Computed values

the reaction Al(CH3CH(CH2)CH3)3(g) + CoCp(CO)2(g) → CoAl(s) + CpH(g) + CH3CH(CH3)CH3(g) + 2 CH3C(CH2)CH3(g) + 2 CO(g); ωB97M-V with measured sublimation enthalpies and rev-vdW-DF2's formation energy of the solid (remark: this method missed its lab check); reaction enthalpy at 298 K -0.52 eV
B1-phase AlN with Zn occupying 25% and Si occupying 25% of cation sites, stress-free, one quasi-random Al24Zn12Si12N48 cell; r2SCAN meta-GGA (remark: the same calculation in r2SCAN+rVV10 missed its lab check); energy relative to the wurtzite phase 612.1 meV per formula unit
gas-phase dissociative electron attachment e⁻ + HiPr-fmd → CH3CHNCHNHCH(CH3)2 + CH3⁻, parent molecule: N,N'-diisopropylformamidine; r2SCAN-D4//ωB97X-D3(BJ) (remark: not checked against measurements); thermochemical threshold energy at 0 K 2.95 eV
Ir(111) with an adatom, reaction Ir(HCOO)* → Ir(HCOO)(g) at the added Ir atom (originally bonded to 3 Ir), 1.59 nm² cell; r2SCAN+rVV10 (remark: not checked against measurements; another spin state is close in energy); desorption energy of the etch product 6.40 eV
tungsten silicide, step edge parallel to [1-11] between (110) terraces, C11b structure, unreconstructed, one layer high, from the vicinal (2 1 -1) surface with terraces 5.9 Å wide, lowest-energy edge termination in PBEsol at midway chemical potentials, whose least coordinated atom is Si with 5 neighbours, stoichiometric, for the Si atom with 5 neighbours within 3.13 Å; DFT (PBEsol); outward displacement from the bulk site (normal to the vicinal surface) -0.06 Å; mean change in its bond lengths from the bulk -2.2 %
amorphous mixed oxide of indium, gallium and zinc in the atomic proportions 4:2:3, Ga atom (bonded to 5 O; 3.43 Å from the defect) at an O vacancy (charge 0; the missing O was bonded to 3 In and 1 Zn; nearest metals In at 1.9 Å, In at 2.2 Å, Zn at 2.3 Å, In at 2.3 Å and Zn at 3.2 Å); r2SCAN meta-GGA (remark: such values missed their lab check; a learned potential made the glass; it may ionize in a larger cell); quadrupole coupling C_Q of ⁷¹Ga 11.8 MHz; field-gradient asymmetry η 0.34
Ba-substituted perovskite SrTiO3 (3 Ba on Sr sites per 4 formula units), lowest arrangement found, (001) film at -3% biaxial strain, space group P4mm, pseudocubic axes a ≤ b, single domain at 0 K and fixed strain; DFT (PBEsol) (remark: the same calculation in r2SCAN+rVV10 missed its lab check; for one orientation of the dopants; the cell is polar, so this may be a frozen ferroelectric's response; omits the quantum motion that keeps real SrTiO3 non-polar); mean static permittivity 58.3; static permittivity normal to the film 22.7; static permittivity along a 76.1; static permittivity along b 76.1; static permittivity along c 22.7
dissociation step *Ti(C6H6)(NH2) → *Ti(NH2) + *C6H6 on the (100) facet of TiN terminated by both N and Ti; rev-vdW-DF2; Ti-C distance in the transition state (breaking bond) 3.14 Å; magnitude of the transition state's imaginary frequency (rigid slab) 55 cm-1; net Bader charge on the adsorbate in the transition state 0.15 e; zero-point correction to the forward barrier 0.00 eV